Computed values

1. RbCu2I3 in Cmcm: r2SCAN+rVV10 shifted to the HSE06 gap refractive index at long wavelengths 2.05, electronic permittivity 4.20, refractive index at 589 nm 2.12, birefringence at long wavelengths 0.049, birefringence at 589 nm 0.063, Abbe number 19
2. RaZn2O3 in I4/mmm, no. 139: r2SCAN shifted to the HSE06 gap refractive index at long wavelengths 2.03, electronic permittivity 4.12, refractive index at 589 nm 2.08, birefringence at long wavelengths 0.011, birefringence at 589 nm 0.015, Abbe number 27
3. CuAlSeS in I2_12_12_1, no. 24: r2SCAN shifted to the HSE06 gap refractive index at long wavelengths 2.45, electronic permittivity 6.00, refractive index at 589 nm 2.59, birefringence at long wavelengths 0.007, birefringence at 589 nm 0.004, onset of direct absorption at 1 per μm 2.78 eV
4. Cs2BaNpO5 in Immm, no. 71: r2SCAN shifted to the HSE06 gap refractive index at long wavelengths 1.89, electronic permittivity 3.56, refractive index at 589 nm 1.92, birefringence at long wavelengths 0.048, birefringence at 589 nm 0.050, Abbe number 35